DFT results

1. triclinic C19H14N2O4 [P-1]: r2SCAN+rVV10 electron effective mass me* (18° off the b-axis) 1.2 m0, me* at 18° from the (100) plane normal 2.8 m0, electron effective mass at 8° from the c axis 6.5 m0
2. orthorhombic F4 Li1 Tl3 [Pmn21]: r²SCAN conduction-band effective mass along a 0.48 m0, me* along b 0.62 m0, effective mass of electrons along the crystallographic c axis 2.0 m0
3. Rb3Pr2TbS6 [C2/m]: r2SCAN+rVV10 me* along b 0.51 m0, effective mass of electrons at an angle of 2° to the crystallographic a axis 0.52 m0, me* at 2° from the ab-plane normal 0.71 m0
4. tetragonal Ba1 K1 O4 U1 [I4mm]: r2SCAN+U in-plane (ab) electron effective mass 2.0 m0, effective mass of electrons along the crystallographic c axis 41 m0